When a surface O atom (bonded to 3 Al, and to Mg of the adsorbate; 0.1 Å below the adsorbate-free surface's top heavy atom; one of 3 alike) beside intact adsorbed MgCp2 on clean α-Al2O3(0001) (coverage 0.73 per nm²) is calculated with r2SCAN+rVV10 (remark: partly dissociated, with a bond stretched by over 18%), the shortest O–Al bond is 1.80 Å, the longest O–Al bond length is 1.97 Å and the oxygen–magnesium bond distance to the adsorbate is 2.07 Å.